At the PBEsol + Landauer transport level, grain-boundary Co in fcc Cu (Σ13 symmetric tilt, plane (510), axis [001]) (replacing Cu, 1.02 solute atoms per nm²) (remark: the same calculation in r2SCAN missed its lab check on pure metals' clean boundaries; the functionals differ widely on the added resistance; what a magnetic solute adds depends strongly on the functional; may not be converged) shows a RA of the spin-up channel alone of 0.235 fΩ m² and a spin-down resistance-area product of 0.505 fΩ m².
At the PBEsol + Landauer transport level, Co segregated at the fcc Rh Σ5 (210)[001] symmetric tilt GB (replacing Rh, 1.24 solute atoms per nm²) (remark: the same calculation in r2SCAN missed its lab check on pure metals' clean boundaries; what a magnetic solute adds depends strongly on the functional; may not be converged) shows a RA of the spin-up channel alone of 0.703 fΩ m² and a spin-down resistance-area product of 0.681 fΩ m².